Computed values

r2SCAN predicts that WZnAl2 (I-4m2) (-2% biaxial strain in the (001) plane) has a softest optical mode frequency at q = 0 (negative if unstable) of 134.9 cm⁻¹.
PBEsol gives Ta2O5 (Pmmn) (-1% biaxial strain in the (001) plane) a softest optical mode frequency at q = 0 (negative if unstable) of 23.01 cm⁻¹, an orientation-averaged phonon thermal conductivity at 300 K of 10.04 W/m-K and a direction-averaged lattice contribution to the thermal conductivity at 300 K with every element isotopically pure of 10.04 W/m-K. Measurements on Ta2O5 (phase not stated) find a thermal conductivity of 0.12 W/(m K) (cross-plane, 0.5-2.0 um sputtered film on silicon).
r2SCAN gives InSnSb (P3m1, trigonal) (+0.75% uniaxial deformation along [0001]) a softest optical mode frequency at q = 0 (negative if unstable) of 74.27 cm⁻¹.
r2SCAN predicts that ordered Mg0.25Cd0.25Zn0.5 (I4/mmm, tetragonal) has a softest optical mode frequency at q = 0 (negative if unstable) of 94.06 cm⁻¹.
PBEsol gives HfRhCo4 (F-43m) (on the lattice of NbRhCo4) a softest optical mode frequency at q = 0 (negative if unstable) of 142.4 cm⁻¹.
r2SCAN gives BaMg2As2O8 (R-3, rhombohedral) a softest optical mode frequency at q = 0 (negative if unstable) of 78.45 cm⁻¹, a ⟨ε_∞⟩ of 2.987, a static refractive index n(0) averaged over directions of 1.728 and a birefringence (n_e − n_o) of -0.016.
SevenNet-l3i5+D3(BJ) (machine-learned potential) gives zinc germanate (Zn2GeO4) (Imma, orthorhombic) (using the Zn2ZrO4 cell parameters) a softest optical mode frequency at q = 0 (negative if unstable) of 35.26 cm⁻¹.
PBEsol gives Ag3TiF7 (R3m, rhombohedral) a softest optical mode frequency at q = 0 (negative if unstable) of 52.69 cm⁻¹, a ⟨ε_∞⟩ of 3.968, a static refractive index n(0) averaged over directions of 1.992 and a birefringence (n_e − n_o) of -0.053.
PBEsol predicts that trigonal silver fulminate (AgNCO) (R-3, rhombohedral) (pressurized to 8 GPa) has a softest optical mode frequency at q = 0 (negative if unstable) of 10.98 cm⁻¹, a ⟨ε_∞⟩ of 4.710, a static refractive index n(0) averaged over directions of 2.170 and a birefringence (n_e − n_o) of 0.550.
PBEsol predicts that zinc-blende AlP (F-43m) (+3% biaxial strain in the (111) plane) has a softest optical mode frequency at q = 0 (negative if unstable) of 405.6 cm⁻¹, a ⟨ε_∞⟩ of 8.443, an orientation-averaged phonon thermal conductivity at 300 K of 73.94 W/m-K, a lattice thermal conductivity κ_⊥ (normal to c) at 300 K of 72.23 W/m-K, a phonon thermal conductivity along the c-axis at 300 K of 77.35 W/m-K and a direction-averaged lattice contribution to the thermal conductivity at 300 K with every element isotopically pure of 73.94 W/m-K. Experiment gives unstrained AlP (sphalerite, F-43m) a thermal conductivity of 92 W/(m K) (300 K). Experiment gives unstrained AlP (zinc-blende, F-43m) an electronic permittivity of 7.5. Experiment gives unstrained AlP (zincblende, F-43m) a thermal conductivity of 0.9 W/(cm K).
PBEsol gives GeGa2O4 (Ama2, orthorhombic) (biaxially strained by +2% in the (010) plane) a softest optical mode frequency at q = 0 (negative if unstable) of 40.28 cm⁻¹, a ⟨ε_∞⟩ of 3.903 and a static refractive index n(0) averaged over directions of 1.976.
PBEsol predicts that RuAl7 (Cmmm, orthorhombic) has a softest optical mode frequency at q = 0 (negative if unstable) of 119.8 cm⁻¹.